DFT results

With r²SCAN-D4//ωB97X-D3(BJ), we obtain for the gas-phase dissociation AlCl2(OSiMe3) → AlCl2 + OSiMe3 (remark: not checked against measurements) a bond dissociation energy at 0 K of 5.43 eV.

Calculations on O atom loss from gaseous TiO(OH) to form Ti(OH) with ωB97M-V//ωB97X-D3(BJ) (remark: not checked against measurements; a ground state's spin is unsure) yield a bond dissociation energy at 0 K of 6.82 eV.